The reaction O-GaMe2* + O3 → O-GaMe(OOOMe)* (oxidant's insertion; following O-H* + GaMe3 → O-GaMe2* + CH4; the grafted Ga is bonded to one O and one OH of the surface) on silanol-terminated SiO2(101) in the α-cristobalite structure, αOH = 4.9 OH/nm² (single silanols only) (surface cell area 1.63 nm²) was studied in rev-vdW-DF2//r2SCAN+rVV10 (remark: not checked against measurements; a higher saddle may lie on the way; a lower path may exist; its electronic state is in doubt; one determinant describes ozone poorly; the saddle covers only a later part of the step; the saddle covers only part of the step; the saddle may be that of another motion), where its activation energy of the reverse reaction equals 2.41 eV. A C atom (bonded to 2 H, N and C) of intact adsorbed HNEtMe on pristine rhodium (111) substrate (adsorbed at an areal density of 1.01/nm²) was studied in r2SCAN on r2SCAN+rVV10 geometries, where its Bader atomic charge q(C) in the electronic ground state equals 0.33 e, its final-state partial charge on C from Bader analysis, including the charge of the core hole equals -0.77 e and its Bader electron gain ΔN of the adsorbate in response to core ionization (overestimates the transferred charge) equals 0.42. Within ωB97M-V/SMD//B3LYP-D4, the aqueous oxidation of the Si-H bond of Si-H at a corner of a ten-atom cage cut from silicon and capped with H, as on a (111) face (a cluster model of silicon) by H2O2 with NH3 (nonconcerted oxidation, 3 additional explicit H₂O, 1 M preformed etchant complex) (remark: this method missed its lab check; probably too high, as this functional overestimates saddles with a long O-O bond) is found to have a relative Gibbs energy of TS2 at 25 °C (forming H-O, breaking Si-H and O-O, transferring H, separated reactants = 0) of 117.9 kJ mol⁻¹. gaseous InMe2(NiPr2) (name: (diisopropylamido)dimethylindium) was studied in binary-encounter-Bethe (BEB) theory on Hartree-Fock orbitals with an ωB97M-V threshold (remark: this method missed its lab check), where its peak total electron-impact ionisation cross-section equals 28.5 Å². an extra Ge atom in amorphous MoN (relaxed from the largest voids, mean over sites) was studied in r2SCAN (remark: not checked against measurements; a learned potential made the glass; an estimate, as the glass settled further at some sites), where its solution energy relative to bulk Ge equals 1.18 eV. Within r2SCAN+rVV10, the reaction Si-O + H2 → Si-H + H-O of one molecule with one Si-O bond in Al2SiO5 with an amorphous structure (single site picked for low TS energy, d(Si–O) = 1.57 Å, attacked Si coordination 4 O, leaving O coordination 1 Si + 1 Al, ∠Si–O–Al = 121°) (remark: a learned potential made the glass) is found to have a zero-point correction ΔE_ZPE for the intact molecule adjacent to the bond before reaction (vs. isolated molecule and pristine glass) of 0.14 eV. Within r2SCAN, a zinc dopant on a gallium site adjacent to an iron dopant on a gallium site (Zn_Ga–Fe_Ga) in hexagonal gallium nitride (charge-state-specific ground-state geometry) (remark: its two charges lie on unlike sites or axes; not checked against measurements) is found to have a (0/1-) defect level above the top of the valence band of 0.65 eV, a pressure coefficient of ε(0/-1) − EV of 8 meV/GPa and a pressure derivative of the (0/-1) level depth below the conduction-band minimum of 27 meV/GPa. Within PBEsol, the band of the umbrella of CH3 bonded to C (mixed with the antisymmetric deformation of CH3 bonded to C; the higher in wavenumber of 2 such; one mode per cell) at the reacting site before the step Et* → CH2=CH2* + H* (earlier: Et is adsorbed alone) on bare Mo(110) (1.1 nm² cell) (remark: such values missed their lab check in r2SCAN+rVV10) is found to have a harm. freq. of 1559 cm⁻¹. Within r2SCAN, nitrogen vacancy (V_N) in the vicinity of the SiO2/GaN(1-100) interface (depth in GaN = 0.5 Å, relative to interface 1) (remark: one site in one model; a metastable level in HSE06; includes a wider rearrangement of the stack; the same calculation in HSE06 missed its lab check) is found to have an ε(+2/+1) − E_VBM, GaN of 0.82 eV. Within PBEsol on HSE06 geometries, a phosphorus-vacancy complex (V_Ge–P_Ge) in diamond-cubic germanium in Fd-3m (at the measured lattice, charge -2, spin 1/2, about Cs symmetry, nucleus: P with 3 Ge at 2.38 Å, part of the defect, 3.62 Å from the atom with the most spin) (remark: probably depends on the cell's size; sensitive to the k-mesh; the isotropic part lacks core polarization; in a test radical the isotropic part was over 25% off the all-electron value) is found to have an isotropic ³¹P hyperfine coupling constant of -3.17 MHz and a b(³¹P) (A∥ = a + 2b) of 1.33 MHz. An yttrium dopant on an aluminum site adjacent to an yttrium dopant on an aluminum site (Y_Al–Y_Al) in wurtzite aluminum nitride (charge -1, spin 1/2, about Cs symmetry, nucleus: Y with 5 N at 2.15 to 3.03 Å, part of the defect and with the most spin, mean of 2 alike) was studied in HSE06 (remark: hardly checked against measurements for such a metal; the orbital term is left out, and may be large; the isotropic part lacks core polarization), where its smallest-magnitude principal value of the ⁸⁹Y hyperfine tensor equals -36.8 MHz, its intermediate-magnitude principal value of the ⁸⁹Y hyperfine tensor equals -38.9 MHz and its ⁸⁹Y hyperfine A-tensor eigenvalue of largest magnitude equals -71.0 MHz. Within LAK on r2SCAN geometries, a Zn atom (bonded to 5 O; to 4 O without the defect; 3.70 Å from the defect) at an O vacancy with one H 2.6 Å away (charge +1; as H on metal; the missing O was bonded to 1 In and 3 Zn; the metals nearest to the vacant site are Zn at 2.4 Å, Zn at 2.6 Å, Zn at 2.7 Å, In at 2.9 Å and Zn at 3.1 Å) in amorphous indium-zinc oxide (1:5 In:Zn) (remark: such values missed their lab check; a learned potential made the glass; includes a lasting rearrangement of the glass) is found to have a C_Q (e²qQ/h) of ⁶⁷Zn of -24.0 MHz. Within HSE06 ΔSCF on r2SCAN+rVV10 geometries, a surface O atom (bonded to H and Si, and to Ga of the adsorbate; donating an H bond to N; level with the adsorbate-free surface's top heavy atom) beside intact adsorbed GaEt3 on β-Si3N4(0001) (6.0 OH/nm², 6.0 NH/nm²) (adsorbed at an areal density of 0.67/nm²) (remark: its lab check passed, but had no case like this; the surface is metastable, as it has a lower form) is found to have an O 1s core ionization energy (relative to the vacuum level of the surface with no adsorbate, calibrated using one experimental peak) of 537.97 eV. Within harmonic transition-state theory on RPBE//rev-vdW-DF2, the reaction Al(CH3)3* + WO2Cl2* → Al(CH3)3Cl* + WO2Cl* on W(110) (remark: a pose with a barely broken bond is lower; close to its periodic image, so may depend on the cell's size; only an estimate, as no saddle converged; further bonds break past the saddle) is found to have a log10(kf/s⁻¹) at 200 °C, per site at unit coverages of -6.9, a log10(kf/s⁻¹) at 300 °C, per site at unit coverages of -3.4 and a log10(kf/s⁻¹) at 400 °C, per site at unit coverages of -0.9. A C atom (bonded to 2 O and C) of intact adsorbed EtCOOH on ZrO2(-111) (monoclinic, hydroxylated, bridging OH at 4.5 nm⁻²) (adsorbed at an areal density of 0.75/nm²) was studied in r2SCAN+rVV10 (remark: at best metastable, as a reacted form is lower; a bond of the surface opens), where its length of the shortest carbon–oxygen bond equals 1.25 Å, its max. C-O bond distance equals 1.28 Å, its interatomic distance between bonded C atoms equals 1.50 Å and its vertical distance above the highest heavy atom of the adsorbate-free surface equals 1.6 Å. the vapor-phase oxidative addition (OA) step IrH(PF3)3 + CH3CH2I → IrH(C2H5)I(PF3)3 was studied in PBE0-D3(BJ)//ωB97X-D3(BJ) (remark: the same calculation in ωB97M-V missed its lab check on activation energies; backside and radical paths weren't searched), where its H(TS) − H(separated reactants) at 298 K on the singlet (S = 0) surface equals 58.1 kJ mol⁻¹. An O atom (bonded to 3 In and 1 Ga at 2.08 to 2.25 Å) in amorphous indium-gallium oxide (2:1 In:Ga) (defect-free, melt-quenched sample 3) was studied in r2SCAN (remark: such values missed their lab check; a learned potential made the glass), where its nuclear quadrupole coupling constant C_Q of ¹⁷O equals 1.55 MHz and its electric field gradient asymmetry parameter equals 0.61. AlH3(N(CH3)3) adsorbed on Al-terminated Al3Ti(110) precovered with 3.6 CH3CH(CH3)O per nm² (1.4 nm² surface supercell) was studied in rev-vdW-DF2 (remark: the layer rearranges into a higher form than its reference, and a lower one may exist), where its d_max(Al-H) within the adsorbate equals 1.85 Å. an O vacancy plus F close to the interface between Al2SiO5 and the (0001) face of GaN (Al2SiO5/GaN interface #1 (Ga-polar, (0001)), 0.8 Å on the amorphous Al2SiO5 side) was studied in r2SCAN (remark: one site in one model; not checked against measurements), where its F binding energy at fixed charge state q = +1 (free-atom reference, positive = bound) equals 6.29 eV and its F removal energy referenced to the free atom at EF = Ev + Eg of GaN (positive if bound) equals 6.12 eV. S on Si's site next to interstitial Ni in diamond cubic Si in Fd-3m (charge +1, spin 1/2, about C1 symmetry, nucleus: Si with 4 Si at 2.34 to 2.36 Å, 7.01 Å from the atom with the most spin) was studied in r2SCAN on HSE06 geometries (remark: the isotropic part lacks core polarization), where its isotropic ²⁹Si hyperfine parameter A_iso equals -15.0 MHz and its anisotropic part b of the silicon-29 hyperfine interaction (where A∥ = a + 2b) equals -0.81 MHz. Within r2SCAN, a Ga atom (bonded to 4 O; 3.55 Å from the defect) at an O vacancy with one H 3.9 Å away (charge -1; as H on metal; the missing O was bonded to 3 Ga; the metals nearest to the vacant site are Ga at 1.3 Å, Ga at 1.5 Å, Zn at 1.8 Å, Zn at 3.2 Å and Zn at 3.3 Å) in amorphous gallium-zinc oxide (1:1 Ga:Zn) (remark: such values missed their lab check; a learned potential made the glass; metals trap two of the electrons) is found to have a gallium-71 quadrupolar coupling C_Q of 16.3 MHz and an electric field gradient asymmetry parameter of 0.22. A Zn atom (bonded to 4 O at 1.86 to 2.07 Å) in amorphous InGaZnO_x (In/Ga/Zn molar ratio 1/1/4) (defect-free, melt-quenched sample 6) was studied in r2SCAN (remark: such values missed their lab check; a learned potential made the glass), where its C_Q (e²qQ/h) of ⁶⁷Zn equals 24.1 MHz and its electric field gradient asymmetry parameter equals 0.80. Hg on Ge's site in rutile GeO2 in P42/mnm (net spin 1 μB at charge -1 and 0 μB at charge -2) was studied in HISS (remark: such values missed their lab check), where its reorganization energy in charge state -1, from the optimized geometry of charge state -2 equals 1.02 eV, its Huang–Rhys S of the final charge state -1 after a vertical transition at the geometry of charge state -2 equals 14, its effective mode energy in charge state -1, one-dimensional -1/-2 configuration coordinate equals 66 meV, its reorganization energy in charge state -2, from the optimized geometry of charge state -1 equals 1.11 eV, its Huang–Rhys S of the final charge state -2 after a vertical transition at the geometry of charge state -1 equals 16 and its effective mode energy in charge state -2, one-dimensional -1/-2 configuration coordinate equals 65 meV. Within rev-vdW-DF2 on r2SCAN+rVV10 geometries, the reaction Zn-O + H2 → Zn-H + H-O of one molecule with one Zn-O bond in InGaZnO4 with an amorphous structure (at one 1.99 Å bond picked for a low product, with the attacked Zn bonded to 4 O, and the leaving O to 1 Ga, 1 Zn and 1 In at angles of 100° and 116° to the bond) (remark: the same calculation in r2SCAN+rVV10 missed its lab check on reaction energies; a learned potential made the glass; other bonds change too; the search is unsure in glasses with a metal; reducing the cations instead may be far more favourable; includes a lasting rearrangement of the glass) is found to have a reaction energy relative to the gas-phase molecule and the pristine glass (negative = exothermic) of -0.25 eV.